Formula  System  Functional  ⟨Z*⟩ of Be [e]  ⟨Z*⟩ of Zr [e]  ⟨Z*⟩ of O [e]
monoclinic ZrO2, space group P21/c, doped with beryllium (3.12% of cation sites) and containing 1.56% compensating oxygen vacancies  clamped to the polar phase's (001) plane at +2% biaxial strain, in its own lowest orientation, one quasi-random Zr31BeO63 cell  r2SCAN+rVV10  2.01  5.27  -2.62